Computed values

At the HSE06+D3 level, CAl<sub>4</sub>Cl<sub>6</sub>O (R3m) shows a calculated smallest direct gap of 3.427 eV.